Calculated properties

Calculations on a neutral V vacancy in VCl3 (P-31m) (24-atom cell, V-rich) with DFT (LDA) (remark: doubtful: it includes the strain energy of another functional's geometry) yield a formation enthalpy of 3.28 eV.

Calculations on Ga2Ti5N3 (R-3m) with PET-OMat-S (machine-learned potential) yield a second-order elastic constant C44 of 121.1 GPa and an isotropic Poisson ratio (VRH) of 0.230.

Calculations on a neutral Nb vacancy in Hf2NbAg (P4/mmm) (32-atom cell) with DFT-r2SCAN yield an average outward breathing displacement of the defect's nearest neighbours of -0.105 Å and a largest host-atom relaxation distance of 0.105 Å.

With r2SCAN+rVV10, we obtain for an antimony-for-tellurium substitution (SbTe) (next to 4 Hg) in Hg4CdTe5 (I-4) (substituted fraction x = 1/15) (remark: doubtful) a net spin magnetic moment per cell of 0.250 μB and a maximum spin magnetic moment on a single atom of 0.031 μB.